| Crystal | System | Functional | Remark | Result |
|---|---|---|---|---|
| monoclinic zirconia | Nb<sub>Zr</sub>-H<sub>i</sub> associate, charge -1, C1 symmetry, local vibrational mode: the 2nd highest of 3 | PBEsol at r²SCAN's lattice | - | ω<sub>harm</sub> 1175 cm^-1 |
| gaseous Cu(NMe2)2 | name: bis(dimethylamido)copper | B2GP-PLYP-D3(BJ)//ωB97X-D3(BJ) | not checked against measurements | first VDE of the corresponding monoanion 2.23 eV |
| the reaction MoO2Cl2* → MoOCl2* + O* on Mo(321) precovered with 10.8 H per nm² | 1.11 nm² cell | r²SCAN+rVV10//rev-vdW-DF2 | the same calculation in rev-vdW-DF2 missed its lab check on clean surfaces' barriers; a pose with a barely broken bond is lower; an adsorbed state may be short-lived; it may split as it lands; the layer rearranges into a higher form than its reference, and a lower one may exist | activation energy (E<sub>a</sub>) relative to the adsorbed reactant state 0.47 eV |
| Ru(0001) slab with an ordered (2×2) overlayer of O adatoms in threefold hcp positions (¼ monolayer) | N atom (bonded to 2 C and Mo; N-C 1.45 to 1.46 Å, N-Mo 2.00 Å) of intact adsorbed Mo(NMe2)4, areal coverage of 0.99 per square nanometer | PBEsol ΔSCF on r²SCAN+rVV10 geometries | its lab check passed, but had no case like this; partly dissociated, with a bond stretched by over 18% | E<sub>B</sub>(N 1s) (E<sub>F</sub> = 0, calibrated to one experimental line) 398.05 eV |